First-principles data

Sc3Zn4Al2 (space group C2/m) by PBEsol → N(E) within ~0.2 eV of E_F 0.690 states/eV per atom
CoCuAl2(110) surface (space group #225), slab thickness = 10.2 Å by HSE06 → theoretical bandgap 0.00 eV
inverse spinel NiFe2O4 (space group #74), substitutional cobalt impurity at the nickel site, substitution level 1/4 by r²SCAN → substitution energy E_sub -0.22 eV
Hf2PSe2 (space group R-3m), Nb substituting for Hf, 1 in 14 by SevenNet-0 (machine-learned potential) (remark: doubtful: it includes the strain energy of another functional's geometry) → substitution energy E_sub 1.36 eV
Zn5SSe2Te2(100) surface (space group #119), slab thickness = 4.1 Å by PBEsol → E_vac − E_VBM 5.17 eV
Ge2As2Te5 (space group #164), substitutional iridium impurity at the germanium site, substitution level 1/8 by LAK (remark: doubtful: the moment doesn't fit the electron count, so bands are partly filled on this k-mesh) → total magnetic moment per cell 0.556 Bohr magnetons, largest on-site spin moment 0.055 Bohr magnetons
ZnInGeAs3(010) surface (space group #8), slab thickness = 8.2 Å by HSE06 → theoretical bandgap 1.05 eV
5H-CaAlSi, substitutional arsenic impurity at the silicon site (site 3 of 3), substitution level 1/20 by PBEsol → N(E) within ~0.4 eV of E_F 0.324 states/eV per atom
K3LaBr6 (space group #148) by PBEsol → lowest q = 0 optical phonon frequency ν_opt (minus sign if imaginary) 39.97 1/cm
MgCu4In (space group F-43m), Zn substituting for In, 1 in 4 by LDA → substitution energy E_sub 0.44 eV
RbK2NbO4 (space group I-42m), (100) surface, 8.9 Å film by HISS → electron affinity (EA) 2.25 eV
LaCoN3 (space group P-1), (100) surface, 16.2 Å film by HSE06 → E_vac − E_VBM 3.48 eV
Ta4Ru5Co (space group #12) by HSE06 → theoretical bandgap 0.00 eV
K2NiF4-type Ca2GeO4 (space group I4/mmm) by TASK → theoretical bandgap 4.81 eV
Ti2CSb (space group #166) by r²SCAN → N(E) within ~0.2 eV of E_F 0.817 states/eV per atom, mean magnitude of the group velocity on the Fermi surface 3.930 10⁵ m/s
Tl4InI5, (010)-oriented slab, slab thickness of about 10 Å by PBEsol → E_vac − E_VBM 4.96 eV